DFT results

Crystal  Symmetry  Method  Remark  Result
Zr2Ni2GaSb  I-42d, No. 122  r²SCAN + spin-orbit coupling  The undoped crystal's own electrons and holes change the coefficient by 10 μV/K or more up to 10¹⁸ per cm³ at 600 K and up to 10²⁰ at 900 K, and the second set's often at heavier doping and lower temperature too. Those values, of which some even have their sign reversed, hang on the gap, and on giving electrons and holes the same relaxation time. HSE06 gives these bands a gap of 0.71 eV  undoped electrical conductivity over relaxation time at 600 K 0.021 ×10¹⁸ per Ω m s; undoped electrical conductivity over relaxation time at 900 K 0.37 ×10¹⁸ per Ω m s
ZnIn2Te2S2  P1  r²SCAN + spin-orbit coupling  -  undoped electrical conductivity over relaxation time at 900 K 0.0012 ×10¹⁸ per Ω m s
HgZnTe2  P-4m2, No. 115  HSE06 + spin-orbit coupling  -  undoped electrical conductivity over relaxation time at 600 K 0.0030 ×10¹⁸ per Ω m s; undoped electrical conductivity over relaxation time at 900 K 0.051 ×10¹⁸ per Ω m s
stannite Cu2BeSnS4  -  r²SCAN + spin-orbit coupling  The undoped crystal's own electrons and holes change the coefficient by 10 μV/K or more up to 10¹⁹ per cm³ at 600 K and up to 10²⁰ at 900 K, and the second set's often at heavier doping and lower temperature too. Those values, of which some even have their sign reversed, hang on the gap, and on giving electrons and holes the same relaxation time. r2SCAN usually makes a gap too narrow. HSE06 gives these bands a gap of 1.16 eV  undoped electrical conductivity over relaxation time at 300 K 0.0024 ×10¹⁸ per Ω m s; undoped electrical conductivity over relaxation time at 600 K 0.18 ×10¹⁸ per Ω m s; undoped electrical conductivity over relaxation time at 900 K 1.1 ×10¹⁸ per Ω m s
Ag2HgSnTe2S2  Fmm2  r²SCAN + spin-orbit coupling  The undoped crystal's own electrons and holes change the coefficient by 10 μV/K or more up to 10¹⁹ per cm³ at 300 K, up to 10²⁰ at 600 K and up to 10²⁰ at 900 K, and the second set's often at heavier doping and lower temperature too. Those values, of which some even have their sign reversed, hang on the overlap, and on giving electrons and holes the same relaxation time. r2SCAN can close a real gap. HSE06 gives these bands a gap of 0.29 eV  undoped electrical conductivity over relaxation time along the a axis at 300 K 1.6 ×10¹⁸ per Ω m s; undoped electrical conductivity over relaxation time along the a axis at 600 K 4.3 ×10¹⁸ per Ω m s; undoped electrical conductivity over relaxation time along the a axis at 900 K 8.8 ×10¹⁸ per Ω m s; σ_b/τ (undoped, 300 K) 0.85 ×10¹⁸ per Ω m s; σ_b/τ (undoped, 600 K) 2.3 ×10¹⁸ per Ω m s; σ_b/τ (undoped, 900 K) 4.4 ×10¹⁸ per Ω m s
ZnInGeAs3  Cm, No. 8  HSE06 + spin-orbit coupling  -  intrinsic conductivity per relaxation time σ/τ at 300 K along the least conductive axis 0.0028 ×10¹⁸ per Ω m s; intrinsic conductivity per relaxation time σ/τ at 600 K along the least conductive axis 0.087 ×10¹⁸ per Ω m s; intrinsic conductivity per relaxation time σ/τ at 900 K along the least conductive axis 0.35 ×10¹⁸ per Ω m s
LaRh3Si2  P6/mmm, No. 191  r²SCAN + spin-orbit coupling  The undoped crystal's own electrons and holes change the coefficient by 10 μV/K or more up to 10²¹ per cm³ at 300 K, up to 10²¹ at 600 K and up to 10²¹ at 900 K, and the second set's often at heavier doping and lower temperature too. Those values, of which some even have their sign reversed, hang on the overlap, and on giving electrons and holes the same relaxation time  undoped electrical conductivity over relaxation time at 300 K 460 ×10¹⁸ per Ω m s; undoped electrical conductivity over relaxation time at 600 K 470 ×10¹⁸ per Ω m s; undoped electrical conductivity over relaxation time at 900 K 470 ×10¹⁸ per Ω m s
In2Te3 (indium(III) telluride)  I4_1md, No. 109  HSE06 + spin-orbit coupling  -  undoped electrical conductivity over relaxation time at 900 K 0.00020 ×10¹⁸ per Ω m s